Computed values

substrate-free Hf0.5Zr0.5O2 film 5 cation layers thick, cut parallel to the (101) plane of the tetragonal P42/nmc crystal, indexed on a 3.6 × 3.6 × 5.2 Å cell, Hf and Zr in alternate planes, with 3 NH3 taken up on each face per 45 Å² cell by one-shot HSE06 on r2SCAN+rVV10 orbitals and geometries (remark: not checked against measurements; the bare film is only metastable; it may have no barrier to the lower form; sensitive to the arrangement of H; only metastable) -> shift in bulk-based ionization potential from the bare-slab value (averaged over both surfaces) -2.45 eV
a free-standing (100) film of 6 cation layers cut from antipolar orthorhombic (Pbca) ZrO2, indexed on a 10.1 × 5.3 × 5.1 Å cell, with 2 H2O taken up on each face per 27 Å² cell by r2SCAN+rVV10 (remark: not checked against measurements; the bare film is only metastable; sensitive to the arrangement of H) -> shift in bulk-based ionization potential from the bare-slab value (averaged over both surfaces) -0.45 eV